We ran BEEF-vdW on CrFe5Ni6 [C2/m] (remark: doubtful: it includes the strain energy of another functional's geometry) and found that its E_f is 0.00 eV/atom.

We ran r2SCAN meta-GGA on a thin (110)-oriented layer of MnPt2Al (ca. 12 Å thick, outermost aluminum exchanged for zinc) and found that its net magnetization is 1.12 μ_B/atom.

When Ga substituting for Tl (site 1 of 2) in FrTlCl3 [R-3] (1 in 6) is calculated with HSE06 hybrid DFT, the calculated max. energy gap near EF is 2.342 eV and the calculated energy of the lowest unoccupied state relative to the highest occupied state is 2.342 eV.

When chlorine incorporated on the bromine sublattice (site 1 of 6) in triclinic RbGaBr6 [P1] (2.78% Cl-doped) is calculated with DFT (PBEsol), the calculated max. energy gap near EF is 2.259 eV and the calculated energy of the lowest unoccupied state relative to the highest occupied state is 2.259 eV.

We ran PET-OMat-S (machine-learned potential) on orthorhombic Pb2Cd6Se4Te3S [Fmm2] (remark: doubtful: the cell and its end members may not have kept one structure) and found that its energy relative to the composition-weighted average of PbCd3Se2Te2 and PbCd3Se2S2 in their Pmm2 forms is -1.795 meV atom⁻¹.

When tetragonal MnB [I4_1/amd] is calculated with r2SCAN meta-GGA, the calculated band-gap energy is 0.00 eV. In experiments on MnB (Pnma), the band gap is 0 eV (a metal, no gap).

We ran HISS on As substituting for N in Ga3AlN3P [R3m] (16.7% As) and found that its calculated max. energy gap near EF is 0.397 eV and its calculated energy of the lowest unoccupied state relative to the highest occupied state is 0.397 eV.

When monoclinic FeCr2S4 (010) [C2/m] (7.8 Å thick layer) is calculated with PBEsol+DMFT, the largest persistent d-electron local moment in the paramagnet is 1.561 μB, the maximum equal-time d-shell moment is 2.423 μB and the effective mass enhancement is 2.583.

We ran DFT (PBEsol) on cubic SrCaSn (110) [F-43m] (16.3 Å thick layer) and found that its electron affinity is 2.88 eV.

We ran PBEsol+DMFT on the neutral titanium vacancy in tetragonal HfTiFe2Ir2Ga2 [P-4m2] (simulation box of 32 atoms) and found that its largest persistent d-electron local moment in the paramagnet is 1.084 μB and its maximum equal-time d-shell moment is 1.981 μB.

We ran DFT (PBEsol) on antimony incorporated on the tellurium sublattice (site 3 of 4) in monoclinic Cd6ZnSe3Te4 [Cm] (12.5% Sb-doped) and found that its calculated energy of the lowest unoccupied state relative to the highest occupied state is 0.000 eV.

We ran r2SCAN meta-GGA on the (10-11) surface of La4ZnAl2 [R-3m] (13.4 Å film) and found that its specific surface energy is 0.95 J/m^2.

When monoclinic Ti3Fe5RuSi2Ge [Cm] is calculated with r2SCAN meta-GGA, the average volume per atom is 11.8 Å^3/atom.

We ran DFT-LDA on the (010) surface of MgHg2SSe2 [Cmc21] (10.9 Å film) and found that its ionization energy is 5.77 eV.

We ran HSE06 hybrid DFT on neutral oxygen in an interstitial position in trigonal Sc2Se [P-3m1] (simulation box of 27 atoms) and found that its DOS within ~0.4 eV of EF is 0.711 states/eV per atom.

We ran WC on trigonal MgZn2N2 (11-20) [P-3m1] (5.0 Å thick layer) and found that its calculated band-gap energy is 0.00 eV.